- a-InGaZnO4 model prepared by cooling at 3 K/ps, O atom (bonded to 2 In and 1 Ga; 2.92 Å from the defect) at an O vacancy holding one H (charge -1; as H on metal; the missing O was bonded to 2 In and 1 Ga; nearest metals Ga at 1.5 Å, In at 1.8 Å, In at 2.3 Å, Zn at 3.1 Å and Zn at 3.2 Å): r2SCAN meta-GGA (remark: not checked against measurements; a learned potential made the glass; it may ionize in a larger cell; metals trap two of the electrons, and in HSE06 such forms are almost never as stable as charge +1; without the cell's charged background, about 0.2 eV higher per unit of positive charge; with the core hole its sign may differ) initial-state O 1s binding energy relative to the average for oxygen in the defect-free film -0.23 eV, initial-state O 1s core-level binding energy shift relative to the same atom in the defect-free structure -0.27 eV
- amorphous Ga-Zn mixed oxide with a molar Ga-to-Zn ratio of 2:1, O atom (bonded to 3 Ga and 1 Zn; to 3 Ga without the defect; 2.61 Å from the defect) at an O vacancy holding one H (charge +1; as H on metal; the missing O was bonded to 2 Ga and 1 Zn; nearest metals Ga at 1.8 Å, Zn at 2.0 Å, Ga at 2.5 Å, Zn at 3.1 Å and Ga at 3.3 Å): r2SCAN meta-GGA (remark: not checked against measurements; a learned potential made the glass; without the cell's charged background, about 0.2 eV higher per unit of positive charge; with the core hole its sign may differ) initial-state O 1s binding energy relative to the average for oxygen in the defect-free film 0.96 eV, initial-state O 1s core-level binding energy shift relative to the same atom in the defect-free structure 0.06 eV
- a-In–Ga–Zn–O with cation ratio In:Ga:Zn = 10:1:1, O atom (bonded to 3 In and 1 Zn; 2.22 Å from the defect) at an O vacancy (charge +2; the missing O was bonded to 3 In; nearest metals In at 2.3 Å, In at 2.5 Å, In at 3.0 Å, In at 3.2 Å and In at 3.5 Å): r2SCAN meta-GGA (remark: not checked against measurements; a learned potential made the glass; without the cell's charged background, about 0.2 eV higher per unit of positive charge; with the core hole its sign may differ) initial-state O 1s binding energy relative to the average for oxygen in the defect-free film 0.43 eV, initial-state O 1s core-level binding energy shift relative to the same atom in the defect-free structure 0.38 eV
- a-In–Ga–Zn–O with cation ratio In:Ga:Zn = 1:3:2, O atom (bonded to 1 In and 2 Ga; 3.01 Å from the defect) at an O vacancy holding one H (charge +1; as H on metal; the missing O was bonded to 2 Ga and 1 Zn; nearest metals Ga at 1.7 Å, Zn at 1.9 Å, Ga at 2.1 Å, Ga at 2.9 Å and In at 3.5 Å): r2SCAN meta-GGA (remark: not checked against measurements; a learned potential made the glass; without the cell's charged background, about 0.2 eV higher per unit of positive charge; with the core hole its sign may differ) initial-state O 1s binding energy relative to the average for oxygen in the defect-free film 0.02 eV, initial-state O 1s core-level binding energy shift relative to the same atom in the defect-free structure -0.13 eV